Computed values

With optB86b-vdW, we obtain for the (110) face of AuAgSb (F-43m) (13.6 Å thick) an electronic density of states near the Fermi level (within about 0.2 eV) of 0.393 states/eV per atom.